Calculated properties

When a Ge atom (bonded to 5 O at 1.75 to 2.00 Å; 3.3 Å from the defect's centre; 2.9 Å into the amorphous GeO2 from the interface) at interstitial H (charge -1; 0.1 Å into the amorphous GeO2 from the interface) in a stack of GeO2/Ge(001) interface is calculated with r2SCAN ΔSCF on HSE06 geometries (remark: atoms' shifts narrowly missed their lab check; one small model of the interface; includes a wider rearrangement of the stack; atoms move off their sites), the core-level Ge 2p binding-energy shift (relative to the same atom without the defect) is -0.50 eV. When a Ge atom (bonded to 4 Si at 2.40 to 2.60 Å; 2.2 Å from the defect's centre; 0.9 Å into the Si0.5Ge0.5 from the interface) at a Si vacancy (charge -2; 2.1 Å into the Si0.5Ge0.5 from the interface) in a stack of fully strained Si0.5Ge0.5 epilayer on (001)-oriented silicon is calculated with HSE06 ΔSCF (remark: atoms' shifts narrowly missed their lab check; one small model of the interface), the core-level Ge 2p binding-energy shift (relative to the same atom without the defect) is -0.85 eV. When the As_Ge–Bi_Ge complex in Ge (germanium) (at the measured lattice, charge 0, atom: Ge with 1 As at 2.44 Å and 3 Ge at 2.45 to 2.46 Å, 2.4 Å from the defect) is calculated with r2SCAN ΔSCF (remark: such values missed their lab check; one k-point can split like atoms by about 0.3 eV), the core-level Ge 2p binding-energy shift (relative to the perfect crystal) is 0.05 eV, the initial-state part of the Ge 2p shift (relative to the perfect crystal) is 0.10 eV and the final-state (screening) part of the Ge 2p shift (relative to the perfect crystal) is -0.05 eV. We ran HSE06 ΔSCF on r2SCAN geometries on the F_O–Ge_La complex in hexagonal lanthanum oxide (P-3m1) (charge 0, on the O site with 4 La at 2.37 to 2.45 Å, atom: Ge with 3 O at 1.91 to 2.06 Å, part of the defect) (remark: such values missed their lab check) and found that its core-level Ge 2p binding-energy shift (relative to Ge on La's site at charge +1) is -1.25 eV.